monoclinic Sc5Ir2 (C2/c) was studied in DFT (r2SCAN), where its wavelength (dip in reflectance) equals 440 nm and its reflectance (dip in reflectance) equals 39 %.
cubic ScCoRuGe (F-43m) was studied in DFT (r2SCAN), where its wavelength (dip in reflectance) equals 550 nm and its reflectance (dip in reflectance) equals 44 %.
Within DFT (r2SCAN), tetragonal SrScPt2Al (I-4m2) is found to have a wavelength (dip in reflectance) of 420 nm and a reflectance (dip in reflectance) of 36 %.
Within r²SCAN+rVV10, monoclinic BaBi2 (C2/m) is found to have a wavelength (dip in reflectance) of 420 nm and a reflectance (dip in reflectance) of 43 %.